Simulation summary

formula  symmetry  system  method  remark  result
protonolysis reaction RuCl₄ + (CH₃)₂NNH₂ → Ru(CH₃N(CH₃)NH)Cl₃ + HCl in the gas phase  -  -  CCSD(T)//ωB97X-D3(BJ)  the same calculation in ωB97M-V missed its lab check on activation energies; the saddle lies below the separated products; a ground state's spin is unsure; its basis overbinds saddles with such heavy atoms, so the barrier is probably too low  enthalpy of the singlet transition state relative to the separated reactants at 298 K -89.4 kJ mol⁻¹
4H-silicon carbide  P6₃mc  Si-site vanadium complexed with C-site Cl, 4H polytype, charge +2, spin 1, on the quasi-cubic site of C and the quasi-cubic site of Si, about C3v symmetry, nucleus: Si with 4 C at 1.84 to 1.91 Å, 3.17 Å from the atom with the most spin, mean of 6 alike  DD-PBE0 on HSE06 geometries  -  net spin within the atom's Voronoi cell 0.006 electrons
TiN(111) slab capped by a complete layer of NH in place of the next N plane  -  surface N atom (bonded to 3 Ti, and to Ti of the adsorbate; 0.1 Å above the adsorbate-free surface's top heavy atom) beside the adsorbed product of the step N-H* + TiF4 → N-TiF3* + HF, adsorption density 1.08 nm⁻²  r2SCAN on r2SCAN+rVV10 geometries  an idealized termination; the product may have lower forms  net Bader charge of the nitrogen atom in the ground state -1.53 e; atoms-in-molecules (AIM) charge on N with the core vacancy present and its charge counted -1.32 e
Ru(0001), with a quarter layer of O in hcp hollows (2×2)  -  band of the C-H stretch of CH3 bonded to N (the highest in wavenumber of 4 such; one mode per cell) at the reacting site after the step Hf(NMe2)4 → Hf(NMe2)3* + NMe2*, 1.0 nm² cell  rev-vdW-DF2  such values missed their lab check in r2SCAN+rVV10; the product may have lower forms  harmonic vibrational wavenumber ν̃ 3013 1/cm